When La₃PtSn₃ (C2/m) is calculated with DFT (r2SCAN), the avg. Bader vol. (La) is 25.2 Å³, the avg. Bader vol. (Pt) is 28.5 Å³ and the avg. Bader vol. (Sn) is 32.6 Å³.
We ran DFT (r2SCAN) on SnNbF6 (C2/m) and found that its avg. Bader vol. (Sn) is 20.9 Å³, its avg. Bader vol. (Nb) is 10.7 Å³ and its avg. Bader vol. (F) is 17.3 Å³.
When MnSc₆O₁₂ (R-3) is calculated with r²SCAN+U, the avg. Bader vol. (Mn) is 6.8 Å³, the avg. Bader vol. (Sc) is 8.3 Å³ and the avg. Bader vol. (O) is 12.6 Å³.
When Cr₂SnTeO₈ (Cmmm) is calculated with r²SCAN+U, the avg. Bader vol. (Cr) is 7.8 Å³, the avg. Bader vol. (Sn) is 9.8 Å³, the avg. Bader vol. (Te) is 8.5 Å³ and the avg. Bader vol. (O) is 12.1 Å³.
We ran r²SCAN+rVV10 on UO₂Br₂·3H₂O (P2₁/c) and found that its avg. Bader vol. (U) is 15.5 Å³, its avg. Bader vol. (O) is 17.2 Å³, its avg. Bader vol. (H) is 2.1 Å³ and its avg. Bader vol. (Br) is 38.5 Å³.
When Ca₃Au₈Ge₃ (C2/m) is calculated with DFT (r2SCAN), the avg. Bader vol. (Ca) is 13.6 Å³, the avg. Bader vol. (Au) is 23.9 Å³ and the avg. Bader vol. (Ge) is 17.3 Å³.
When Tl₂Cu₂Hf₃Se₈ (C2/m) is calculated with r²SCAN+rVV10, the avg. Bader vol. (Tl) is 27.7 Å³, the avg. Bader vol. (Cu) is 13.3 Å³, the avg. Bader vol. (Hf) is 13.1 Å³ and the avg. Bader vol. (Se) is 29.8 Å³.
When Ba₂MgAl₃Sn₄ (P-4m2) is calculated with DFT (r2SCAN), the avg. Bader vol. (Ba) is 28.9 Å³, the avg. Bader vol. (Mg) is 8.8 Å³, the avg. Bader vol. (Al) is 17.6 Å³ and the avg. Bader vol. (Sn) is 40.0 Å³.
When CuHf₂F₁₁ (C2/c) is calculated with DFT (r2SCAN), the avg. Bader vol. (Cu) is 7.0 Å³, the avg. Bader vol. (Hf) is 9.8 Å³ and the avg. Bader vol. (F) is 14.1 Å³.
We ran DFT (r2SCAN) on monoclinic TaNi₃ and found that its avg. Bader vol. (Ta) is 12.5 Å³ and its avg. Bader vol. (Ni) is 11.8 Å³.
When ZnPdF₄ (C2/c) is calculated with DFT (r2SCAN), the avg. Bader vol. (Zn) is 8.8 Å³, the avg. Bader vol. (Pd) is 14.8 Å³ and the avg. Bader vol. (F) is 12.6 Å³.
We ran DFT (r2SCAN) on Y₂MgCu₃ (P-3m1) and found that its avg. Bader vol. (Y) is 16.1 Å³, its avg. Bader vol. (Mg) is 6.9 Å³ and its avg. Bader vol. (Cu) is 25.1 Å³.
We ran DFT (r2SCAN) on Ca3Ir (Pnma) and found that its avg. Bader vol. (Ca) is 18.7 Å³ and its avg. Bader vol. (Ir) is 58.9 Å³.
When TiNbCrMn (F-43m) is calculated with DFT (r2SCAN), the avg. Bader vol. (Ti) is 10.3 Å³, the avg. Bader vol. (Nb) is 16.1 Å³, the avg. Bader vol. (Cr) is 14.8 Å³ and the avg. Bader vol. (Mn) is 16.2 Å³.
We ran r²SCAN+rVV10 on BaUI₆ (Cc) and found that its avg. Bader vol. (Ba) is 30.0 Å³, its avg. Bader vol. (U) is 21.9 Å³ and its avg. Bader vol. (I) is 51.7 Å³.
When RbHoP₄O₁₂ (P2₁/c) is calculated with DFT (r2SCAN), the avg. Bader vol. (Rb) is 26.8 Å³, the avg. Bader vol. (Ho) is 12.6 Å³, the avg. Bader vol. (P) is 2.9 Å³ and the avg. Bader vol. (O) is 15.4 Å³.
We ran DFT (r2SCAN) on YbIrGe (Pnma) and found that its avg. Bader vol. (Yb) is 14.8 Å³, its avg. Bader vol. (Ir) is 23.5 Å³ and its avg. Bader vol. (Ge) is 16.7 Å³.
When α-CoC₄N₆ is calculated with DFT (r2SCAN), the avg. Bader vol. (Co) is 9.0 Å³, the avg. Bader vol. (C) is 7.7 Å³ and the avg. Bader vol. (N) is 18.3 Å³.
When MgHf₂Rh₄Zn (R-3m) is calculated with DFT (r2SCAN), the avg. Bader vol. (Mg) is 5.1 Å³, the avg. Bader vol. (Hf) is 12.5 Å³, the avg. Bader vol. (Rh) is 20.4 Å³ and the avg. Bader vol. (Zn) is 12.1 Å³.
When C26H24CoN10O4S4 (P-1) is calculated with r²SCAN+rVV10, the avg. Bader vol. (Co) is 9.0 Å³, the avg. Bader vol. (C) is 10.0 Å³, the avg. Bader vol. (O) is 18.0 Å³, the avg. Bader vol. (N) is 15.1 Å³, the avg. Bader vol. (H) is 4.8 Å³ and the avg. Bader vol. (S) is 26.3 Å³.
When U₂PtC₂ (I4/mmm) is calculated with DFT (r2SCAN), the avg. Bader vol. (U) is 17.6 Å³, the avg. Bader vol. (Pt) is 21.0 Å³ and the avg. Bader vol. (C) is 11.6 Å³.
We ran r²SCAN+U on Fe2As2O7·2H2O (P21/c) and found that its avg. Bader vol. (Fe) is 9.9 Å³, its avg. Bader vol. (H) is 2.1 Å³, its avg. Bader vol. (As) is 7.8 Å³ and its avg. Bader vol. (O) is 15.3 Å³.
We ran DFT (r2SCAN) on La2Ni5Al5 (Pm) and found that its avg. Bader vol. (La) is 20.6 Å³, its avg. Bader vol. (Ni) is 19.3 Å³ and its avg. Bader vol. (Al) is 11.4 Å³.
When GdCuSi (P6₃/mmc) is calculated with DFT (r2SCAN), the avg. Bader vol. (Gd) is 17.6 Å³, the avg. Bader vol. (Cu) is 17.1 Å³ and the avg. Bader vol. (Si) is 22.6 Å³.